DFT results

[r2SCAN+rVV10] a-(Al2O3)0.342(SiO2)0.523(ZrO2)0.134 (remark: a learned potential made the glass): density = 3.078 g/cm3, Young's modulus (Y) = 110 GPa, average cation coordination number = 4.51, bond length averaged over all bonds = 1.786 Å, energy of formation ΔEf = -3.12 eV/atom